Simulation summary

| formula | theory | result |
|---|---|---|
| TeO2 on SnSe2 | HSE06 with r2SCAN's spin-orbit shift | calculated lower sheet's gap 1.45 eV; calculated upper sheet's gap 3.67 eV |
| 2D heterostructure MgCl2/Cu2WS4 | r2SCAN+rVV10 with HSE06 band edges | electron barrier from the lower sheet into the upper 2.13 eV |